1. tetragonal GeO2, (V_Ge–As_Ge) defect complex, charge -2, spin 1/2, about C1 symmetry, nucleus: O with 2 Ge at 1.91 to 1.92 Å, with the most spin: PBEsol on HSE06 geometries ¹⁷O isotropic hyperfine coupling constant -20.3 MHz, ¹⁷O dipolar hyperfine coupling T (A∥ = a_iso + 2T) -84.8 MHz, e²qQ/h for ¹⁷O -6.10 MHz, Voronoi spin population of the atom 0.576 electrons
2. a-InGaZnO (In:Ga:Zn = 1:1:4), O atom (neighbours Zn at 1.93 Å (which has 4 O), Zn at 1.97 Å (4 O), Zn at 2.01 Å (5 O), Zn at 2.01 Å (4 O)), defect-free, quenched sample 5, 1 eV broadening, energy scale calibrated to ZnO's measured peak: r2SCAN with a full core hole (remark: such values missed their lab check; a learned potential made the glass) O K-edge absorption onset at a cross section of 0.25 Mb 531.79 eV, O K-edge XAS centroid (528–548 eV) 538.95 eV, O K-edge XAS peak position (1st of 3 peaks) 533.4 eV, O K-edge NEXAFS peak energy (2nd peak out of 3) 536.8 eV, hν at O K-edge XAS peak 3 of 3 541.7 eV
3. α-cristobalite SiO2(101) surface with 4.9 single silanols/nm², etch step (*O)3SiF + HF(g) + H2O(g) → (*O)2SiF2 + *OH + H2O(g) (HF breaking the Si-O back bond, with H2O as the proton's relay; biaxially strained by -2%), 1.57 nm² cell: HSE06-D3(BJ)//r2SCAN+rVV10 with a CCSD(T) cluster correction (remark: r2SCAN+rVV10 missed its lab check on barriers) energy barrier from the adsorbed reactants to the transition state 1.53 eV, barrier height relative to the separated reactants 0.38 eV, transition-state energy relative to the adsorbed products 0.71 eV
4. reaction WH2(cyclo[CCHCHCHCH])(Cp)* → WH2(Cp)* + cyclo[CCHCHCHCH]* on W(110): harmonic transition-state theory on r2SCAN+rVV10//rev-vdW-DF2 (remark: the same calculation in rev-vdW-DF2 missed its lab check on barriers; an adsorbate's ring lies on the surface, and has nearly left its metal) log10 of the rate constant of the forward reaction in s⁻¹ at 200 °C 1.4, log10 of the rate constant of the forward reaction in s⁻¹ at 300 °C 3.5, log10 of the rate constant of the forward reaction in s⁻¹ at 400 °C 5.0
5. SiH3N(CH3)2* ⟶ N(CH3)2* + SiH3* on Co/Si-terminated CoSi(100) with a CO areal density of 3.4 per nm², 1.17 nm² cell: rev-vdW-DF2 (remark: this method missed its lab check on clean surfaces' barriers; an adsorbed state may be short-lived; it may split as it lands; only an estimate, as no saddle converged) forward barrier Ea,fwd, referenced to the adsorbed reactant 1.23 eV
6. Cu(100) surface alloy with 25 at.% Bi in the outermost layer: GGA-PBEsol (remark: the added element's arrangement is assumed) electron work function 4.1 eV
7. SiO2 on polar-face GaN, Ga atom (bonded to 4 N at 1.83 to 1.94 Å; 1.8 Å from the defect's centre; 1.6 Å into the GaN from the interface at the N face (000-1) of GaN) at an N dangling bond (backed by three Ga) (charge -1; 1.0 Å into the GaN from the interface at the N face (000-1) of GaN) in a stack: HSE06 ΔSCF (remark: atoms' shifts narrowly missed their lab check; one small model of the interface) Ga 2p binding energy shift referenced to the average in the interior of defect-free GaN -1.19 eV
8. insertion reaction SiCl4 + SiHCl → SiHCl2SiCl3 in the gas phase: transition-state theory with Eckart tunneling on ωB97M-V//ωB97X-D3(BJ) (remark: this method missed its lab check on rates; may be far slower at low pressure) log10 of the high-pressure-limit rate constant (cm³ molecule⁻¹ s⁻¹) at 100 °C -17.1, log10 of the high-pressure-limit rate constant (cm³ molecule⁻¹ s⁻¹) at 200 °C -16.5, log10 of the high-pressure-limit rate constant (cm³ molecule⁻¹ s⁻¹) at 300 °C -16.0, log10 of the high-pressure-limit rate constant (cm³ molecule⁻¹ s⁻¹) at 400 °C -15.7
9. bare (111)-oriented palladium surface, surface Pd atom (bonded to 9 Pd, and to O of the adsorbate; 0.1 Å above the adsorbate-free surface's top heavy atom) beside intact adsorbed acetic acid, coverage 0.95 per nm²: r2SCAN+rVV10 smallest bonded Pd–Pd distance 2.77 Å, longest Pd–Pd bond 2.81 Å, substrate–adsorbate bond distance d(Pd–O) 2.18 Å
10. clean AlSb(110), reaction GaCH3(g) → GaCH3* (adsorption of a growth species), 1.61 nm² cell: rev-vdW-DF2//r2SCAN+rVV10 (remark: not checked against measurements) energy of adsorption (negative when energetically favourable) -1.57 eV
11. Ru(0001) with no preadsorbed species, band of the W-Cl stretch of Cl bonded to Ru and W (one mode per cell) at the reacting site after the step WCl4* → WCl3* + Cl* (earlier: WCl5 dissociates at its bond to Cl), 1.0 nm² cell: GGA-PBEsol (remark: not checked against measurements; the product may have lower forms) IR intensity per cell from the dynamic dipole normal to the surface 1.3 km/mol
12. amorphous In3GaZn2O8 with an amorphous HfO2 overlayer, interstitial O (charge -2; 0.7 Å into the amorphous HfO2 from the interface; nearest its centre are O at 0.0 Å, Zn at 2.0 Å and Hf at 2.1 Å) in a stack: PBEsol on HSE06 geometries (remark: atoms' shifts narrowly missed their lab check; one small model of the interface; includes a wider rearrangement of the stack) initial-state O 1s core-level shift (CLS) in binding energy due to the defect for a single atom at 3.4 Å from its centre (higher in value of 2 inequivalent sites there) -0.15 eV, initial-state Zn 2p binding energy shift due to the defect, for a single atom 3.7 Å from the defect centre -0.27 eV, initial-state Hf 4f binding energy shift due to the defect, for a single atom 3.8 Å from the defect centre -0.27 eV
13. baddeleyite-type HfO2, (O_i–Zr_Hf) defect complex, charge -1, spin 1/2, about C1 symmetry, nucleus: Hf with 8 O at 2.06 to 2.31 Å, 2.1 Å from the atom with the most spin: DD-PBE0 on HSE06 geometries (remark: this charge is never the stable one; the isotropic part lacks core polarization) Hf-177 isotropic HFCC -25.8 MHz, ¹⁷⁷Hf anisotropic hyperfine parameter b (A∥ = a + 2b) -0.58 MHz
14. individual Ga adatom on the (2×1) reconstruction of Si(100) with all dimer atoms singly H-terminated: transition-state theory on HSE06//r2SCAN+rVV10 with r2SCAN+rVV10's prefactor (remark: the same calculation in r2SCAN+rVV10 missed its lab check on barriers) single-path hopping rate in the second most favorable direction at 25 °C 1.8e+09 s⁻¹, single-path hopping rate in the second most favorable direction at 100 °C 6.9e+09 s⁻¹, single-path hopping rate in the second most favorable direction at 250 °C 3.2e+10 s⁻¹
15. bare monoclinic ZrO2(-111), C atom (in C9H21O3Ti; bonded to H, O and 2 C; one of 3 alike) of reacted Ti(OiPr)4 (split into C9H21O3Ti (on O and Zr) and C3H7O (on Zr)), coverage 0.56 per nm²: r2SCAN on r2SCAN+rVV10 geometries (remark: other products may be lower) Bader charge on C in the ground state 0.50 e, Q_Bader of C (final state, incl. core-hole charge) -0.57 e, gain in QTAIM electron population of the adsorbate due to the core hole (exaggerates the charge transfer) 0.19, spread of initial-state C 1s binding-energy shifts over like sites (maximum minus minimum) 0.10 eV
16. phosphosilicate glass with one P to eight Si (modelled as Si32P4O74), reaction P-O + H2S → P-SH + H-O of one molecule with one P-O bond, at one 1.58 Å bond picked for a low transition state, with the attacked P bonded to 4 O, and the leaving O to 1 P and 1 Si at an angle of 143° to the bond: r2SCAN+rVV10 (remark: the glass is a bond-switching model) computed gamma-point energy gap of the simulation cell before exposure to the molecule 5.77 eV, computed Eg (supercell, Γ, pre-reaction complex) 4.70 eV, computed Eg(Γ) of the product cell 5.02 eV